Calculated properties

r2SCAN with HSE06 band edges gives Ag on Mg's site in AgMgAsO4 (space group I-4) (in equilibrium with the phases into which the crystal would decompose) (remark: further charges may be stable) an energy of formation for net charge 0 with the electron chemical potential at the VBM of 0.66 eV.
r2SCAN with spin–orbit coupling predicts that rhombohedral Cr3InZn2S8 (space group R-3m) has an orbital moment of Cr for c-axis magnetisation of -0.017 Bohr magnetons and a μ_orb of Cr (spins ∥ a) of -0.017 Bohr magnetons.
DFT-r2SCAN gives Y2ScMg (space group Cmmm) an electric field gradient Vzz at Y of -1.58 ×10²¹ V/m², an Y quadrupolar asymmetry parameter ηQ of 0.74, an electric field gradient Vzz at Sc of -2.49 ×10²¹ V/m², a Sc quadrupolar asymmetry parameter ηQ of 0.60, a magnitude of the Sc quadrupole coupling constant of 13.2 MHz and a highest-frequency Sc NQR line of 2.73 MHz.
r2SCAN+rVV10 gives IrSe2F (space group P3m1) an electric field gradient Vzz at Ir of 18.2 ×10²¹ V/m², an Ir quadrupolar asymmetry parameter ηQ of 0.00, a magnitude of the Ir quadrupole coupling constant of 358 MHz and a highest-frequency Ir NQR line of 179 MHz.
HSE06 with spin–orbit coupling gives holes in orthorhombic SnCsPS4 (space group Pnma) a (S²σ/τ)_max at T = 300 K of 14 ×10¹⁰ W/(m K² s), a (S²σ/τ)_max at T = 600 K of 20 ×10¹⁰ W/(m K² s) and a (S²σ/τ)_max at T = 900 K of 25 ×10¹⁰ W/(m K² s).
r2SCAN with spin–orbit coupling predicts that holes in Bi3InS6 (space group R3m) (remark: The undoped crystal's own electrons and holes change the coefficient by 10 μV/K or more up to 10¹⁸ per cm³ at 600 K and up to 10¹⁹ at 900 K, and the second set's often at heavier doping and lower temperature too. Those values, of which some even have their sign reversed, hang on the gap, and on giving electrons and holes the same relaxation time. r2SCAN usually makes a gap too narrow. HSE06 gives these bands a gap of 0.81 eV) has a thermopower S with 1e+20 carriers/cm³ at 300 K of 110 μV K⁻¹.
r2SCAN with spin–orbit coupling predicts that V3W3Al2 (space group R32) has an orbital moment of V for c-axis magnetisation of -0.025 Bohr magnetons and a μ_orb of V (spins ∥ a) of -0.023 Bohr magnetons.
r2SCAN with spin–orbit coupling gives tetragonal Cu2Pt3Rh (space group P4/mmm) an orbital moment of Rh for c-axis magnetisation of 0.050 Bohr magnetons, an orbital moment of Cu for c-axis magnetisation of -0.007 Bohr magnetons, a μ_orb of Rh (spins ∥ [110]) of 0.020 Bohr magnetons and a μ_orb of Cu (spins ∥ [110]) of -0.008 Bohr magnetons.
r2SCAN with HSE06 band edges gives a Ni dopant on a Mg site in melilite-type MgBa2Ge2O7 (growth conditions giving the lowest defect formation energy) an energy of formation for net charge 0 with the electron chemical potential at the VBM of 0.48 eV.
r2SCAN+rVV10 with HSE06 band edges gives Mn in an interstitial position in alpha-GeTe (growth conditions giving the lowest defect formation energy) (remark: further charges may be stable) an energy of formation for net charge +2 with the electron chemical potential at the VBM of 1.39 eV.
HSE06 with spin–orbit coupling gives CuIn3P2Te2 (space group P-4m2) a thermopower S (undoped, a direction, 300 K) of -567 μV K⁻¹ and a Seebeck coefficient Sc of the undoped material at 300 K of -964 μV K⁻¹.
DFT-r2SCAN predicts that a-Sc0.9Ca0.1O1.45 on a 4H-SiC substrate (remark: a learned potential made the glass) has an insulator density of 3.624 g/cm^3 and an electronic contribution to the insulator's dielectric constant of 4.092.
r2SCAN with HSE06 band edges gives a K dopant on a Ba site in NiAs-type BaO (space group P63/mmc) (growth conditions giving the lowest defect formation energy) an energy of defect formation with the Fermi level at the gap centre of -0.65 eV.
DFT-r2SCAN gives monoclinic W2AlNaO8 (space group C2/c) a root mean square displacement (RMSD) of Na along the crystallographic a axis at 298 K of 0.161 Å, a r.m.s. amplitude of vibration of sodium parallel to the b axis at 298 K of 0.126 Å, an rms thermal displacement of Na atoms parallel to c at 298 K of 0.132 Å, a root mean square displacement (RMSD) of Al along the crystallographic a axis at 298 K of 0.073 Å, a r.m.s. amplitude of vibration of aluminum parallel to the b axis at 298 K of 0.082 Å and an rms thermal displacement of Al atoms parallel to c at 298 K of 0.097 Å.
r2SCAN with HSE06 band edges gives a Cl dopant on an O site in tetragonal WSc2O6 (space group P42/mnm) (Wyckoff 4f, x = 0.29, y = 0.29, z = 0, most favourable chemical potentials for this defect) (remark: further charges may be stable) an energy of formation for net charge +1 with the electron chemical potential at the VBM of -0.96 eV.
DFT-r2SCAN gives tetragonal AuCr2V3 (space group P4/mmm) a spin-wave exchange stiffness D of 3250 meV Å² and an exchange constant A of 25 pJ/m.